Calculated properties

Task: estimate the PBEsol result for Rb3At2IBr3Cl3 (Cm).
Answer: elastic Debye temperature 91.90 K

Q: What does rSCAN give for ZnCu₂Sr₂ (#71)?
A: The density of states within about 0.2 eV of the Fermi level is 0.479 states/eV per atom.

Q: What does AM05 give for ordered PbSi₀.₂₅Ge₀.₇₅ (#156)?
A: The density of states within about 0.2 eV of the Fermi level is 0.168 states/eV per atom.

Q: What does HSE06 give for ordered ZrGe₀.₂₅Sn₀.₇₅ (#215)?
A: The calculated smallest direct gap is 0.276 eV, the elastic constant C11 is 47.50 GPa, the elastic constant C12 is 56.03 GPa and the elastic constant C44 is -4.22 GPa.